Computed values

Br2Cl2Zr (space group No. 13)
functional: r²SCAN
non-SOC r2SCAN band gap: 3.32 eV

Fr4Ca3Cl10 (space group I4/mmm)
functional: r²SCAN
non-SOC r2SCAN band gap: 5.71 eV

K2O4TlV (space group No. 59)
functional: r²SCAN
non-SOC r2SCAN band gap: 3.61 eV

AlCl6Fr2Rb (space group No. 225)
functional: r²SCAN
non-SOC r2SCAN band gap: 5.44 eV

F4NaRh (space group No. 14)
functional: r²SCAN
non-SOC r2SCAN band gap: 1.54 eV

Ba2O6SeSr (space group No. 225)
functional: r²SCAN
non-SOC r2SCAN band gap: 3.40 eV

BaMgBiI (space group R-3m)
functional: r²SCAN
non-SOC r2SCAN band gap: 1.57 eV

C12H14Cl2I4N2Pb (space group P21/c)
functional: r²SCAN
non-SOC r2SCAN band gap: 2.56 eV

antiferroelectric H6NO4P
functional: r²SCAN
non-SOC r2SCAN band gap: 5.99 eV
experiment: H6NO4P (I-42d): optical gap = 6.8 eV (approximate one-photon absorption edge)

BBr17Cs4Zr6 (space group No. 113)
functional: r²SCAN
non-SOC r2SCAN band gap: 1.19 eV

AgBe2F6Tl (space group No. 15)
functional: r²SCAN
non-SOC r2SCAN band gap: 4.07 eV

LiYW2O8 (space group P2/c)
functional: r²SCAN
non-SOC r2SCAN band gap: 4.05 eV

Ba2ScHO3 (space group P4/nmm)
functional: r²SCAN
non-SOC r2SCAN band gap: 3.99 eV

potassium tetrasulfide (space group No. 122)
functional: r²SCAN
non-SOC r2SCAN band gap: 2.31 eV

CuZn2AsO6 (space group C2/c)
functional: r²SCAN
non-SOC r2SCAN band gap: 0.78 eV

AcCa2PaSb4 (space group No. 10)
functional: r²SCAN
non-SOC r2SCAN band gap: 0.40 eV

Cl6K2RbTl3 (space group No. 12)
functional: r²SCAN
non-SOC r2SCAN band gap: 4.07 eV

Cl6PbRb2Tl2 (space group No. 12)
functional: r²SCAN
non-SOC r2SCAN band gap: 3.70 eV

CsTe4 (space group No. 14)
functional: r²SCAN
non-SOC r2SCAN band gap: 0.63 eV

Ca2GaNbO6 (space group C2/m)
functional: r²SCAN
non-SOC r2SCAN band gap: 4.01 eV

C6H4N6 (space group No. 14)
functional: r²SCAN
non-SOC r2SCAN band gap: 3.09 eV

C (space group Fd-3m)
functional: r²SCAN
non-SOC r2SCAN band gap: 4.36 eV
experiment: band gap = 5.4 eV (diamond, 298 K)

Cd2OSe (space group No. 122)
functional: r²SCAN
non-SOC r2SCAN band gap: 0.29 eV

B2MgO6Sn (space group No. 148)
functional: r²SCAN
non-SOC r2SCAN band gap: 4.68 eV

HfZr2Au4Sn4 (space group I-42m)
functional: r²SCAN
non-SOC r2SCAN band gap: 0.45 eV

RbTlS5 (space group Cm)
functional: r²SCAN
non-SOC r2SCAN band gap: 1.57 eV

C16H16Cl2N4O6 (space group P-1)
functional: r²SCAN
non-SOC r2SCAN band gap: 2.74 eV

AsCaZn (space group No. 12)
functional: r²SCAN
non-SOC r2SCAN band gap: 0.63 eV

B2C3La2 (space group No. 12)
functional: r²SCAN
non-SOC r2SCAN band gap: 0.08 eV

Ag3F6I2Ta (space group No. 12)
functional: r²SCAN
non-SOC r2SCAN band gap: 2.74 eV

CsY(SeO3)2 (space group Pa-3)
functional: r²SCAN
non-SOC r2SCAN band gap: 4.61 eV

Ba4O15Sn5Sr (space group No. 123)
functional: r²SCAN
non-SOC r2SCAN band gap: 1.62 eV